Simulation summary

crystal	system	functional	remark	result
bond scission in adsorbed NH2N yielding NH2* + N* on the Hf/N termination of HfN(100)	-	harmonic transition-state theory on rev-vdW-DF2	this method missed its lab check on barriers; the program warned about an electronic state	log₁₀ of the forward rate constant kf (s⁻¹) at 200 °C 5.7; log₁₀ of the forward rate constant kf (s⁻¹) at 300 °C 7.1; log₁₀ of the forward rate constant kf (s⁻¹) at 400 °C 8.0; log₁₀(k_−1/s⁻¹), reverse step, per site with θ = 1 for each reacting adsorbate, T = 300 °C -1.9
monoclinic HfO2	In_Hf, charge +1, spin 1, about C1 symmetry, nucleus: O with 2 Hf at 2.07 to 2.10 Å, 1 O at 2.32 Å and 1 In at 2.50 Å, 2.98 Å from the atom with the most spin	HSE06 hybrid DFT	a lower, rearranged state exists	integrated p spin density inside the atomic PAW sphere 0.512 electrons